DFT results

formula, symmetry, system, functional, remark, result
SnCuO2, P4mm, "sheet, 1 layer", r2SCAN+SOC, doubtful, density of states within about 0.2 eV of the Fermi level 0.238 states/eV per atom
Zr2Cu(110) surface, #139, thickness t = 4.5 Å, DFT (LDA), -, density of states within about 0.2 eV of the Fermi level 1.567 states/eV per atom
Pd2CaAs2, #139, -, RPBE, -, density of states within about 0.2 eV of the Fermi level 0.392 states/eV per atom
Ti2ZrC, #194, -, PW91, -, density of states within about 0.2 eV of the Fermi level 0.652 states/eV per atom
Mg3Cd, P63/mmc, -, revPBE+D3(BJ), -, density of states within about 0.2 eV of the Fermi level 0.270 states/eV per atom
Ag(111) surface, #225, thickness t = 9.4 Å, rev-vdW-DF2, -, density of states within about 0.2 eV of the Fermi level 0.305 states/eV per atom
Ni2PtFe(110) surface, #74, thickness t = 6.3 Å, BLYP, -, density of states within about 0.2 eV of the Fermi level 0.934 states/eV per atom; spin polarisation near the Fermi level -58.81 %; largest spin moment on one atom 3.093 μB
NbTaN2(010) surface, #25, thickness t = 4.4 Å, DFT (r2SCAN), -, density of states within about 0.2 eV of the Fermi level 0.902 states/eV per atom
PdTe2(10-10) surface, #164, thickness t = 14.0 Å, DFT-PBE, -, density of states within about 0.2 eV of the Fermi level 0.382 states/eV per atom
VNb(010) surface, #65, thickness t = 18.6 Å, PW91, -, density of states within about 0.2 eV of the Fermi level 1.503 states/eV per atom
Au(111) surface, #229, thickness t = 5.6 Å, DFT (LDA), -, density of states within about 0.2 eV of the Fermi level 0.229 states/eV per atom
B2 CoAl, Pm-3m, "(110) surface, 12.1 Å film", DFT-PBE, -, density of states within about 0.2 eV of the Fermi level 0.537 states/eV per atom
ZrBaTe6, #38, "two-dimensional structure, 1-layer slab", vdW-DF-C09, -, density of states within about 0.2 eV of the Fermi level 0.387 states/eV per atom
Ni2AsI, -, "(11-20) slab, roughly 8 angstroms thick, using the ordered phase's crystallographic axes, outermost iodine atoms replaced by bromine", DFT-PBE, -, density of states within about 0.2 eV of the Fermi level 0.788 states/eV per atom
AlCo2Fe3(110) surface, #123, thickness t = 7.9 Å, DFT-PBEsol, -, density of states within about 0.2 eV of the Fermi level 0.961 states/eV per atom; spin polarisation near the Fermi level -53.79 %; largest spin moment on one atom 2.865 μB
Al2CuCo, -, "(110) slab, around 10 angstroms thick, outermost aluminum swapped out for tin", DFT-PBEsol, -, density of states within about 0.2 eV of the Fermi level 0.543 states/eV per atom
TiSi2, -, "(001) slab, around 8 angstroms thick, outermost titanium swapped out for niobium", DFT-PBEsol, -, density of states within about 0.2 eV of the Fermi level 0.765 states/eV per atom
Pt4Os(10-11) surface, #166, thickness t = 9.5 Å, DFT (r2SCAN), -, density of states within about 0.2 eV of the Fermi level 1.190 states/eV per atom
NbTaC, #156, -, DFT-PBE, -, density of states within about 0.2 eV of the Fermi level 0.290 states/eV per atom; mean Fermi velocity 3.515 10⁵ m/s; shear modulus (Hill average) 124.7 GPa; Young's modulus (Hill average) 318.8 GPa; elastic constant C11 440.0 GPa; elastic constant C12 150.2 GPa
Nb2MoSi6, C222, -, optB86b-vdW, -, density of states within about 0.2 eV of the Fermi level 0.320 states/eV per atom
C40 NbSi2, #180, -, DFT (LDA), -, density of states within about 0.2 eV of the Fermi level 0.356 states/eV per atom
MoSeTe, #31, "two-dimensional structure, number of layers: 3", DFT (r2SCAN), -, density of states within about 0.2 eV of the Fermi level 0.259 states/eV per atom
Tc, Fm-3m, "(001) surface, 11.6 Å film", DFT-PBE, -, density of states within about 0.2 eV of the Fermi level 1.221 states/eV per atom
AlZnMn2, #123, -, DFT-PBEsol, -, density of states within about 0.2 eV of the Fermi level 0.684 states/eV per atom; mean Fermi velocity 3.711 10⁵ m/s; spin polarisation near the Fermi level -46.77 %; largest spin moment on one atom 2.456 μB